DFT results

| formula | space group | case | theory | result |
|---|---|---|---|---|
| WSnSSe$_{3}$ | Pmn2$_{1}$ | - | TASK | density of states within about 0.4 eV of the Fermi energy 0.310 states/eV per atom |
| ScCuCo$_{2}$C | P4/mmm | - | PBEsol+SOC | density of states within about 0.4 eV of the Fermi energy 0.745 states/eV per atom |
| Ti$_{3}$Sn | Pm-3m | - | GGA-PBEsol | density of states within about 0.4 eV of the Fermi energy 1.474 states/eV per atom |
| VCo3 | Pm-3m | - | WC | density of states within about 0.4 eV of the Fermi energy 0.992 states/eV per atom |
| NiZnAl4 | I41/amd | - | LDA | density of states within about 0.4 eV of the Fermi energy 0.303 states/eV per atom |
| PdPtIn2 | Immm | - | r²SCAN | density of states within about 0.4 eV of the Fermi energy 0.321 states/eV per atom |
| HfTiTa$_{2}$Ge$_{2}$ | I4mm | - | GAM | density of states within about 0.4 eV of the Fermi energy 0.515 states/eV per atom |
| ScHfRu$_{2}$ | Immm | - | r²SCAN | density of states within about 0.4 eV of the Fermi energy 0.503 states/eV per atom; largest normal-mode wavenumber at the simulation cell's Brillouin-zone center 272.1 1/cm |
| LiCaRuGa3 | R3m | - | GGA-PBEsol | density of states within about 0.4 eV of the Fermi energy 0.512 states/eV per atom; largest normal-mode wavenumber at the simulation cell's Brillouin-zone center 349.1 1/cm; energy relative to the composition-weighted average of Ca$_{2}$RuGa$_{3}$ and Li$_{2}$RuGa$_{3}$ in their R-3m forms -1.657 meV atom⁻¹ |
| Ir$_{6}$Zn$_{3}$Al$_{2}$Ga | Immm | +3.6% shear, axes [001] and [010] | HSE06 | density of states within about 0.4 eV of the Fermi energy 0.194 states/eV per atom; elastic strain energy 7.535 meV atom⁻¹; shear stress 4.938 GPa |
| TaNb$_{2}$AlB$_{8}$ | P6/mmm | - | r²SCAN | density of states within about 0.4 eV of the Fermi energy 0.233 states/eV per atom |
| In$_{7}$N$_{3}$As$_{3}$Sb | Imm2 | uniaxially strained by -0.8% along [001] | WC | density of states within about 0.4 eV of the Fermi energy 0.154 states/eV per atom |